Computed values

A Zn atom (bonded to 4 O; 2.57 Å from the defect) at an O vacancy holding two H (charge +2; as one H on metal and a hydroxyl; the missing O was bonded to 2 In, 1 Ga and 1 Zn; nearest metals In at 2.2 Å, Zn at 2.2 Å, In at 2.3 Å, Ga at 2.3 Å and In at 3.4 Å) in amorphous In-Ga-Zn oxide (In:Ga:Zn = 5:1:3) was studied in DFT (r2SCAN) (remark: not checked against measurements; a learned potential made the glass; without the cell's charged background, about 0.2 eV higher per unit of positive charge; with the core hole its sign may differ), where its initial-state Zn 1s core-level binding energy shift relative to the Zn average in the defect-free film equals 0.02 eV and its initial-state ΔBE(Zn 1s) vs. the same atom without the defect equals 0.28 eV. *NH3 + *O → *NH2 + *OH on Ir(100) was studied in rev-vdW-DF2 (remark: this method missed its lab check; a lower minimum lies just before the saddle), where its reaction barrier referenced to the separately adsorbed reactants equals 0.52 eV. Within DFT (PBEsol), rock-salt MgO with 1 Zn for Mg in 16 formula units (stress-free, space group Im-3m, pseudocubic axes a ≤ b ≤ c) (remark: the same calculation in r2SCAN+rVV10 missed its lab check) is found to have a frequency of the a-polarised soft phonon of 380 cm⁻¹, an ω_soft (E ∥ b) of 380 cm⁻¹, a c-axis soft-mode frequency of 380 cm⁻¹, a fraction of the a-axis ionic permittivity due to the soft mode of 0.41, a soft-mode dielectric strength normalised to the sum over all polar phonons (E ∥ b) of 0.41 and a soft-mode fraction of the ionic dielectric constant along c of 0.41. Se-substituted zinc blende ZnO (8.33% of anion sites) (Zn48O44Se4 periodic cell, no epitaxial constraint, relaxed lattice) was studied in DFT (PBEsol) (remark: the same calculation in HSE06 missed its lab check), where its calculated bandgap (counting any defect levels) equals 0.30 eV. Within hybrid DFT (HSE06), a Co-for-Zr substitution in m-zirconium dioxide (charge 0, spin 5/2, about C1 symmetry, nucleus: O with 1 Co at 2.07 Å and 3 Zr at 2.16 to 2.28 Å, 2.07 Å from the atom with the most spin) is found to have a ¹⁷O principal hyperfine coupling constant (smallest in magnitude) of -5.49 MHz, a ¹⁷O HFC principal value Aii (second largest in magnitude) of -6.51 MHz, a ¹⁷O HFC principal value Aii (greatest in magnitude) of -15.6 MHz and a core-polarisation term of the isotropic ¹⁷O HFCC of 3.25 MHz. Cu2LaSi2 (space group I4/mmm) was studied in RPBE (remark: not checked against measurements), where its Sharvin conductance per unit area through the (001) plane equals 0.465 ×10¹⁵ S/m², its Sharvin conductance per unit area through the (100) plane equals 0.461 ×10¹⁵ S/m², its Sharvin conductance per unit area through the (110) plane equals 0.438 ×10¹⁵ S/m², its Sharvin conductance per unit area through the (101) plane equals 0.462 ×10¹⁵ S/m², its Sharvin conductance per unit area through the (111) plane equals 0.442 ×10¹⁵ S/m² and its ⟨G/A⟩ in the ballistic limit, averaged over all plane normals equals 0.463 ×10¹⁵ S/m². Within DD-r2SCAN + one-dimensional multiphonon theory with HSE06 coupling, an In-for-Hf substitution complexed with a Lu-for-Hf substitution in m-hafnia (M_tot = 0 μ_B at q = 0, M_tot = 1 μ_B at q = -1) (remark: one charge is never the lowest (negative U); the carrier changes its orbital on the way; one vibration describes it poorly; the host also self-traps holes; other routes probably dominate; such values missed their lab check badly, and real capture can be far faster) is found to have a hole trapping cross-section at 300 K, direct multiphonon mechanism, trap charge -1 before capture of 1.8e-19 cm². Within r2SCAN + one-dimensional multiphonon theory with HSE06 coupling, a Ni-for-La substitution in hexagonal lanthana (M_tot = 4 μ_B at q = +1, M_tot = 3 μ_B at q = 0) (remark: the same atoms are lower as another defect; the host also self-traps holes; from an extrapolated curve; such values missed their lab check badly, and real capture can be far faster) is found to have a hole trapping cross-section at 300 K, direct multiphonon mechanism, trap charge 0 before capture of 6.3e-16 cm². a bilayer of GaSe-type GaInS2 (S-Ga-In-S from the bottom) on GaSe sliding from AbbA BaaB to AbbA CbbC stacking (stacking written from the bottom layer up, anion sites capitalized, lattice mismatch fully accommodated by strain) was studied in DFT (LDA) (remark: not checked against measurements; the LDA lacks long-range dispersion), where its interlayer binding energy (in AbbA CbbC stacking) equals 8.93 meV/Å². Within DFT (r2SCAN), an O vacancy holding one H in amorphous In-Ga-Sn oxide (In:Ga:Sn = 1:1:1) (remark: a learned potential made the glass; not checked against measurements) is found to have a standard deviation of the per-H reaction energy for H uptake by the vacancy from H2 gas across sites, charge state 0 when empty, +1 when filled, EF at the conduction band minimum of 0.44 eV and a standard deviation of the per-H reaction energy for H uptake by the vacancy from H2 gas across sites, charge state +2 when empty, +1 when filled, EF at the conduction band minimum of 0.33 eV. Within G0W0@ωB97X-D3(BJ)//ωB97X-D3(BJ), gaseous GeCl2I (name: dichloroiodogermyl radical) (remark: not checked against measurements) is found to have a binding energy of occupied level 7, counted from the highest, with levels of like energy grouped of 12.8 eV, a binding energy of occupied level 8, counted from the highest, with levels of like energy grouped of 13.2 eV, a binding energy of occupied level 9, counted from the highest, with levels of like energy grouped of 13.6 eV, a binding energy of occupied level 10, counted from the highest, with levels of like energy grouped of 13.8 eV, a binding energy of occupied level 11, counted from the highest, with levels of like energy grouped of 14.2 eV and a binding energy of occupied level 12, counted from the highest, with levels of like energy grouped of 17.2 eV. Within RPBE//rev-vdW-DF2, CH3OH* dissociation to CH3* + OH* on Ru(10-15) with 1.8 acac/nm² preadsorbed (1.69 nm² cell, acac: acetylacetonate) (remark: the barrier may be too high, as the path starts above the reactants' lowest state) is found to have an energy barrier for the surface reaction from the adsorbed initial state of 1.91 eV, an Ea,rev (from separately adsorbed products) of 2.76 eV and a saddle-point energy with respect to the gaseous reactant of 1.39 eV. Within r2SCAN+rVV10 on r2SCAN geometries, one impact of a neutral 25 eV Ar atom on amorphous SiO2 with 4.1 Si-CH3 per nm² (incident along the normal, aimed at a point 0.1 Å from the middle of the widest gap between the top atoms, on a line that passes 1.83 Å from O 1.7 Å below the top and 1.53 Å from O 2.5 Å below the top, slab at 0 K, at the moment of the greatest force on the projectile) (remark: not checked against measurements; one trajectory, not a mean; a learned potential made the glass) is found to have a system potential energy measured from that of the unperturbed target and the free projectile of 11.62 eV. Within rev-vdW-DF2, the reaction Ti(CH3)2Cp2(g) + 2 SiH3CH3(g) → TiSi2(s) + 2 CpH(g) + 4 CH4(g) (remark: this method missed its lab check, putting depositions too far uphill) is found to have a ZPE-uncorrected reaction energy (electronic energies only) of -2.02 eV, a Gibbs free energy of reaction at 200 °C and 1 bar partial pressure of each gas of -3.54 eV, a Gibbs free energy of reaction at 300 °C and 1 bar partial pressure of each gas of -3.90 eV and a Gibbs free energy of reaction at 400 °C and 1 bar partial pressure of each gas of -4.25 eV. The etch step (*Si)2SiCl2 + Cl(g) → (*Si)SiCl3 + *Si• (Cl• breaking the Si-Si back bond; once the site has reacted with 1 Cl2) on Si(111) terminated with one Cl per outermost Si atom (cell area 1.15 nm²) was studied in HSE06-D3(BJ)//r2SCAN+rVV10 with a ωB97M-V cluster correction (remark: r2SCAN+rVV10 missed its lab check on barriers; an adsorbed atom starts beneath the surface; includes the strain of a crowded layer; semilocal DFT tends to lower or remove radicals' barriers; without the halogen atom's spin-orbit coupling), where its transition-state energy vs. reactants at infinite separation equals 0.37 eV. Vacancy-mediated Bi diffusion in titanium carbide (TiC) (space group Fm-3m) (substitutional on the Ti site, paired with V_Ti) was studied in DFT (r2SCAN) (remark: this method missed its lab check; a lower path may be missing), where its Ea for diffusion at constant cv equals 2.44 eV.